Simulation summary

1. Y₂Ru₄Ge₃P in P4mm, #99: r²SCAN reflectance (λ = 450 nm) 38 %, reflectance (λ = 550 nm) 44 %, reflectance (λ = 633 nm) 44 %, reflectance (λ = 650 nm) 45 %
2. BaMnF₅ in P2₁2₁2₁, #19: r2SCAN+U elastic stiffness C44 26.3 GPa, elastic stiffness C55 15.6 GPa, elastic stiffness C66 35.5 GPa